Calculated properties

When the (010) surface of HfSnGe2O8 (Imm2) (9.9 Å thick layer) is calculated with HSE06, the ionization potential (IP) is 8.24 eV.
We ran HISS on the (010) surface of NaCdAs (Pnma) (8.9 Å film) and found that its ionization potential (IP) is 4.31 eV.
When the (101) surface of CsIF (I4/mmm) (8.5 Å film) is calculated with HSE06, the ionization potential (IP) is 5.10 eV.
When a 2D slab of ZrSn2S2Se4 (Cm) (2-layer-thick film) is calculated with r2SCAN+D3(BJ) (remark: doubtful), the ionization potential (IP) is 6.38 eV.
We ran r²SCAN on the (110) surface of FrGaSSe (P-1) (10.6 Å thick layer) and found that its ionization potential (IP) is 5.19 eV.
We ran PBEsol on the (110) surface of KTlSe3 (Cmc21) (6.0 Å film) and found that its ionization potential (IP) is 4.45 eV.
We ran r2SCAN+rVV10 on the (10-11) surface of BaFe2H6 (P6/mmm) (6.2 Å thick layer) and found that its ionization potential (IP) is 3.42 eV.
We ran LDA on the (110) surface of GaAl2P3 (C2221) (15.5 Å thick layer) and found that its ionization potential (IP) is 5.73 eV.
We ran HSE06@PBE on a (110) slab of ZrO2 (about 7 Å thick, with hafnium in place of the outermost zirconium) and found that its ionization potential (IP) is 7.25 eV.
When a 2D slab of ordered W0.6Mo0.4S2 (Cm) (layer count 1) is calculated with HISS, the ionization potential (IP) is 6.41 eV.
When the (100) surface of MgZn2S2Se (Imm2) (7.8 Å thick layer) is calculated with r²SCAN, the ionization potential (IP) is 6.25 eV.
When the (100) surface of Cu2ZnO3 (Pmmn) (7.8 Å thick layer) is calculated with PBEsol, the ionization potential (IP) is 4.88 eV.